Computed values

Crystal & Symmetry & System & Theory & Remark & Result \\
\hline
N_O point defect close to the interface of amorphous Al$_{2}$O$_{3}$ on amorphous InGa$_{3}$Zn$_{2}$O$_{8}$ & - & site with 1 Ga, 2 In and 1 Zn neighbors in amorphous InGa$_{3}$Zn$_{2}$O$_{8}$, 6.3 Å away from interface 1 & r²SCAN & one site in one model; not converged with the cell's size; the same calculation in HSE06 missed its lab check & effective correlation energy U_eff at charge state 0 0.18 eV \\
ZrCp(NMe₂)₃ on the bare (100) face of Cu & - & undissociated, 0.99 molecules/nm² & r²SCAN+rVV10 & this method missed its lab check & adsorption energy, negative when adsorption is favourable -1.90 eV \\
Si2H6 adsorbed on a free monolayer of h-BN & - & coverage 0.74 per nm², intact & r²SCAN+rVV10 & - & adsorption-induced vacuum level shift 0.04 eV \\
bare monoclinic HfO2(001) & - & surface Hf atom (bonded to 5 O and H; 0.9 Å below the adsorbate-free surface's top heavy atom) beside intact adsorbed GeH4, coverage 0.95 per nm² & PBEsol ΔSCF on r²SCAN+rVV10 geometries & its lab check passed, but had no case like this; the surface is metastable, as it has a lower form; its calibration, in a metal, may not carry over; at best metastable, as a reacted form is lower; less sure for a transition metal in a compound & E$_{B}$(Hf 4f7/2) (adsorbate-free surface E$_{vac}$ = 0, calibrated to one experimental line) 21.77 eV \\
hydroxylated α-Al2O3(0001), with 15.3 bridging OH per nm² & - & reaction O-AlEt2* + O3 → O-AlEt(OOOEt)* (oxidant's insertion; following O-H* + AlEt3 → O-AlEt2* + C2H6; the grafted Al is bonded to one O and one OH of the surface), 1.37 nm² cell & r²SCAN+rVV10 & not checked against measurements & ΔE$_{rxn}$ from the separated reactants to the product -4.06 eV \\
β-Si$_{3}$N$_{4}$ & P6$_{3}$/m & O atom occupying a N lattice site adjacent to a H interstitial, at the N site with 3 Si neighbors (average distance 1.74 Å), spin moment 1 μB in the -1 charge state and 0 μB in the -2 charge state, with the -1 charge state in a metastable structure & r²SCAN & one charge is never the lowest (negative U); it has rearranged away from the named sites; the pair isn't bound at some charges; such energies were too low in their lab check & vertical optical transition energy for electron ionization at q = -2 3.37 eV; vertical emission energy for recombination of a valence band hole with the defect in charge state -2 1.62 eV \\
zinc-blende ZnS & F-43m & N on S's site, net spin 1 μB at charge +2 and 0 μB at charge +1 & HISS + one-dimensional multiphonon theory with HSE06 coupling & it has rearranged away from the named sites; the carrier changes its orbital on the way; such values missed their lab check badly, and real capture can be far faster & direct NMP hole capture cross section, 300 K, charge state +1 2.1e-19 cm² \\
AlN(10$\bar{1}$0) clean surface & - & reaction TiCl4 → TiCl3* + Cl* (dissociative adsorption), 0.93 nm² supercell & HSE06-D3(BJ)//r²SCAN+rVV10 & r2SCAN+rVV10 missed its lab check on barriers; other bonds change too; the saddle covers only part of the step & activation barrier relative to the start of the reaction pathway 1.37 eV; ΔE‡ measured from the infinitely separated reactants -3.85 eV; barrier for the reverse reaction 0.79 eV \\
Rh & Fm$\bar{3}$m & Ag randomly substituted for Rh, defect-to-lattice-site ratio 5.8:100 & r²SCAN on PBEsol geometries & - & estimated relative weight of Rh states in the Fermi-level PDOS 98 %; estimated relative weight of Ag states in the Fermi-level PDOS 2 % \\
α-quartz SiO2 & P3221 & Ga on Si's site next to interstitial Cu, charge +1, spin 1/2, about C1 symmetry, nucleus: O with 2 Si at 1.63 to 1.64 Å, 2.67 Å from the atom with the most spin & r²SCAN on HSE06 geometries & in a test radical the isotropic part was over 25% off the all-electron value & Fermi contact hyperfine coupling a$_{iso}$ of ¹⁷O -11.8 MHz; anisotropic ¹⁷O hyperfine coupling constant b (A∥ = a + 2b) -3.06 MHz \\
clean GaN(10$\bar{1}$0) surface & - & O atom (in C5HF6O2; bonded to C, and to Ga of the surface; O-C 1.38 Å, O-surface Ga 1.89 Å) of reacted hexafluoroacetylacetone (enol) (split into C5HF6O2 (on Ga and N) and H (on N)), surface coverage 1.01 nm⁻² & r²SCAN ΔSCF on r²SCAN+rVV10 geometries & its lab check passed, but had no case like this; other products may be lower & E$_{B}$(O 1s) (adsorbate-free surface E$_{vac}$ = 0, calibrated to one experimental line) 535.77 eV \\
amorphous Ga-Zn oxide (Ga:Zn = 1:5) & - & O atom (of a hydroxyl; neighbours Zn at 2.02 Å (which has 4 O), Zn at 2.06 Å (5 O), Zn at 2.06 Å (4 O); H at 0.975 Å; 0.97 Å from the defect) at interstitial H (charge +1; as a hydroxyl; nearest metals Zn at 2.4 Å, Zn at 2.4 Å, Zn at 2.5 Å, Zn at 2.6 Å and Zn at 2.8 Å) & LAK with a full core hole on r²SCAN geometries & such values missed their lab check; a learned potential made the glass; includes a lasting rearrangement of the glass & shift in the O K-edge absorption threshold with respect to the same atom without the defect 1.26 eV; O K-edge XAS centroid shift vs. the same atom in the defect-free structure 0.56 eV \\
gas-phase dissociative electron attachment e⁻ + GeF(hmds) → Ge(hmds)⁻ + F & - & hmds: bis(trimethylsilyl)amido & B2GP-PLYP-D3(BJ)//ωB97X-D3(BJ) & not checked against measurements & minimum energy thermochemically required for the reaction at 0 K 4.75 eV \\
Ru(dmpd)2 adsorbed on Ru(0001) precovered with 7.5 CO per nm² & - & 1.59 nm² cell, dmpd: 2,4-dimethylpentadienyl & RPBE//rev-vdW-DF2 & the same calculation in rev-vdW-DF2 missed its lab check on clean surfaces & surface binding energy of the adsorbate, E$_{b}$ (negative if bound) 2.70 eV; change in adsorption energy relative to the clean surface (positive = weaker binding) 1.75 eV \\
amorphous InGaZnO$_{4}$ cooled from the melt at 270 K/ps & - & O atom (bonded to 1 In and 2 Ga; 2.65 Å from the defect) at interstitial H (charge +1; as a hydroxyl; nearest metals Zn at 2.3 Å, Zn at 2.5 Å, Ga at 2.7 Å, Ga at 3.0 Å and In at 3.0 Å) & LAK on r²SCAN geometries & such values missed their lab check; a learned potential made the glass & ¹⁷O C_Q 4.02 MHz \\
monoclinic ZrO$_{2}$ & - & F atom occupying an O lattice site adjacent to a Ga atom occupying a Zr lattice site, charge -1, spin 1/2, on the O site with 3 Zr at a mean 2.09 Å, about C1 symmetry, nucleus: O with 2 Zr at 2.03 to 2.06 Å and 1 Ga at 2.07 Å, 2.07 Å from the atom with the most spin & HSE06 & this charge is never the stable one & Fermi contact hyperfine coupling a$_{iso}$ of ¹⁷O -38.2 MHz; anisotropic ¹⁷O hyperfine coupling constant b (A∥ = a + 2b) -5.67 MHz; eQV_zz/h at the ¹⁷O nucleus -1.17 MHz; asymmetry parameter of the electric-field-gradient (EFG) tensor 0.68; spin density integrated over the atom's Voronoi cell 0.042 electrons; atomic s spin population ρ$_{s}$ (PAW sphere) 0.004 electrons \\
oxidative reaction of H$_{2}$O$_{2}$ with the Ge–H bond of Ge(SiH$_{3}$)$_{2}$(OH)–H (a molecular model of SiGe) in aqueous medium & - & 1 M etchant, +3 explicit H2O, multi-step oxidation & LC-ωPBE-D3(BJ)/SMD//B3LYP-D4 & this method missed its lab check; ωB97M-V's barriers for Ge and SiGe are far above those from measured etch rates & largest free energy barrier at 25 °C measured from the reactants or any preceding minimum 173.7 kJ/mol; log10 of the pseudo-first-order Eyring rate constant per bond in s⁻¹ at 25 °C and 1 mol/L etchant -17.6 \\
vacancy on the Si site near the interface of the HfO$_{2}$/SiO$_{2}$ layers on Si(110) & - & upper Si(110)/SiO$_{2}$ interface 1, 4.4 Å into the Si, site with 4 Si bonding partners, E$_{F}$ at the VBM of Si, against Si & HISS & one site in one model; not checked against measurements & E^f (q = +2) 4.06 eV; E^f (q = -1) 5.26 eV \\
phenol adsorbed on Si(111), with one H on each top Si atom & - & coverage 0.87 per nm², intact & HSE06-D3//r²SCAN+rVV10 & not checked against measurements & adsorption energy, negative when adsorption is favourable -0.48 eV \\
diamond-cubic Ge & Fd-3m & As on Ge's site next to C on Ge's site, net spin 0 μB at charge +1 and 1 μB at charge 0 & HSE06 & a lower electronic state was found; the pair isn't bound at some charges; from an extrapolated curve; such values missed their lab check & reorganisation energy λ for q = 0, starting at the q = +1 equilibrium geometry 0.40 eV; Huang–Rhys factor on the q = 0 potential energy surface, starting from the q = +1 structure 31 \\
ZrSiO$_{4}$ & I4$_{1}$/amd & Zr-site vacancy adjacent to a H interstitial, charge -1, C1 symmetry, local vibrational mode: the 2nd highest of 3, mainly a stretch of Si-O, in a phonon gap & PBEsol at r²SCAN's lattice & its lab check passed, but had no case like this & wave number within the harmonic approximation 745 1/cm \\
alpha-AlF$_{3}$(11$\bar{2}$0) & - & ligand transfer F* + AlCl(CH3)2 → Cl* + AlF(CH3)2, which hands Cl to a top Al atom (originally bonded to 5 F), 1.39 nm² supercell & RPBE//r²SCAN+rVV10 & r2SCAN+rVV10 missed its lab check on barriers; a higher saddle may lie on the way; a lower path may exist & E$_{a}$ from the adsorbed state 0.39 eV; relative energy of the transition state, with the separated reactants as zero -0.53 eV; reverse barrier from the adsorbed products 0.28 eV \\
O vacancy near the interface of nitrided SiO2 on 4H-SiC(11-20) & - & z = 4.6 Å into a-SiO$_{2}$ (z = 0 at interface 1), bonding neighbors: 2 Si & HSE06 & one site in one model; one charge is only metastable; this method missed its lab check & ε(+1/0) − E$_{VBM}$, a-SiO$_{2}$ 1.33 eV; conduction band minimum of amorphous SiO$_{2}$ minus the (+1/0) charge transition level 6.14 eV \\
amorphous gallium-zinc oxide (1:1 Ga:Zn) & - & O atom (bonded to 1 Ga and 3 Zn; 3.14 Å from the defect) at an O vacancy holding two H (charge +2; as one H on metal and a hydroxyl; the missing O was bonded to 2 Ga and 1 Zn; nearest metals Ga at 1.8 Å, Zn at 2.2 Å, Ga at 2.9 Å, Zn at 3.1 Å and Ga at 3.2 Å) & r²SCAN & such values missed their lab check; a learned potential made the glass; the sign means little, as η is near 1 & ¹⁷O C_Q 1.93 MHz; EFG tensor asymmetry 0.90 \\